Simulation summary

Crystal, Space group, Case, Method, Remark, Result
Cs₂NH₅ (010), #8, 6.6 Å thick layer, BLYP+D3(BJ), -, IP 2.88 eV
Cs₂TlMnCl₆, -, "thin (110)-oriented layer, ~8 Å thick, indexed on the ordered crystal's axes, outermost Cl replaced by Br", GGA-PBEsol, -, E_vac − EF 5.27 eV
La2Ni2O5, P42/m, "(101) surface, 8.3 Å film", HSE, -, mean distance to the closest neighbouring atom 1.980 Å; slab thickness between the outermost nuclei 7.558 Å; minimum interatomic distance 1.777 Å
Mg₂Ag₂In (100), #127, 7.5 Å thick layer, GGA-PBEsol, doubtful, DOS near EF (about ±0.2 eV) 0.396 states/eV per atom